{"compound": "cubic WNi3", "space_group": "Pm-3n", "method": "DFT-PBEsol", "E_f [eV per atom]": -0.1}
{"compound": "trigonal Ca2MgIn6", "space_group": "P-3m1", "method": "TM", "remark": "doubtful: it includes the strain energy of another functional's geometry", "E_f [eV per atom]": -0.3}